DFT results

anatase-type ZrO2 in I41/amd | RPBE | shear sound speed (polycrystalline): 2.958 km s⁻¹ | Debye temperature derived from elastic moduli: 404.9 K [expt.: ZrO2 (phase not stated): transverse speed of sound = 3660 m/s (ceramic, sample density 5.70 g/cm3)]
Al3PSb2 in Imm2 | DFT-LDA | shear sound speed (polycrystalline): 3.079 km s⁻¹ | Debye temperature derived from elastic moduli: 347.3 K
tetragonal YMnGa in P4/nmm | GGA-PBEsol | shear sound speed (polycrystalline): 2.418 km s⁻¹ | Debye temperature derived from elastic moduli: 302.2 K
CuPt-ordered InGaSb2 in R3m | MACE-MPA-0 (machine-learned potential) | shear sound speed (polycrystalline): 1.972 km s⁻¹ | Debye temperature derived from elastic moduli: 204.4 K
CsCl-type IrAl | GGA-PBEsol (remark: doubtful: the smearing may have much effect on the result) | shear sound speed (polycrystalline): 2.693 km s⁻¹ | Debye temperature derived from elastic moduli: 378.6 K
orthorhombic TiSiO4 (titanium orthosilicate) in Cmmm | GGA-PBEsol | shear sound speed (polycrystalline): 5.934 km s⁻¹ | Debye temperature derived from elastic moduli: 939.6 K
orthorhombic MoAg in Cmmm | GGA-PBEsol | shear sound speed (polycrystalline): 2.282 km s⁻¹ | Debye temperature derived from elastic moduli: 305.5 K
Cu (copper) | PBE+D3 | shear sound speed (polycrystalline): 2.633 km s⁻¹ | Debye temperature derived from elastic moduli: 389.9 K [expt.: transverse speed of sound = 2320 m/s (A1 (fcc)), Debye temperature = 315 K (fcc, 298 K)]
cubic YScN2 in Fd-3m | PET-OMat-S (machine-learned potential) | shear sound speed (polycrystalline): 4.975 km s⁻¹ | Debye temperature derived from elastic moduli: 693.4 K
ZrMoN2 in P-3m1, P-3m1 order with 8% unlike pairs | PET-OMAD-S (machine-learned potential) | shear sound speed (polycrystalline): 4.138 km s⁻¹ | Debye temperature derived from elastic moduli: 619.5 K
orthorhombic ScInN2 in Imma | SevenNet-l3i5+D3(BJ) (machine-learned potential) | shear sound speed (polycrystalline): 3.837 km s⁻¹ | Debye temperature derived from elastic moduli: 555.7 K
monoclinic Na3F2Cl in C2/m | GGA-PBEsol | shear sound speed (polycrystalline): 2.431 km s⁻¹ | Debye temperature derived from elastic moduli: 323.6 K